First-principles data

HSE06 run on ordered MoS0.25Se0.25Te1.5 (space group P1, triclinic) finished: calculated largest eigenvalue gap in the neighborhood of the Fermi level = 0.775 eV, calculated E_LUMO − E_HOMO = 0.775 eV
HSE06 run on ordered Ga0.75Al0.25P (space group C222_1, orthorhombic), gallium-site silicon (site 1 of 2), 1 of 12 replaced finished: calculated largest eigenvalue gap in the neighborhood of the Fermi level = 2.143 eV, calculated E_LUMO − E_HOMO = 0.000 eV
HSE06+D3(BJ) run on ordered Ga0.875Al0.125Se (space group P3m1, trigonal), neutral gallium monovacancy (site 2 of 7), periodic cell with 48 atoms finished: calculated largest eigenvalue gap in the neighborhood of the Fermi level = 0.680 eV, calculated E_LUMO − E_HOMO = 0.000 eV
revPBE0 run on CrNaCs2F6 (space group Fm-3m, cubic), neutral chromium monovacancy, periodic cell with 40 atoms (remark: doubtful) finished: calculated largest eigenvalue gap in the neighborhood of the Fermi level = 2.490 eV